Computed values

compound; symmetry; functional; Fermi-level density of states [per eV per atom]
Er3Ni19B10; C2/m; r2SCAN; 0.51
Pt5Ag2ZnB2; P4/mbm; r2SCAN; 0.27
Ca2PtAs2; C2/m; r2SCAN; 0.31
Sc5Mg5Ag2; C2/m; r2SCAN; 0.88
Ca2AgZnN; P21/m; r2SCAN; 0.33
Ag14AuAl; Amm2; r2SCAN; 0.25
Li3MnSb4O12; P1; r2SCAN+U; 0.068
Y6Ag2N; P21/c; r2SCAN; 0.70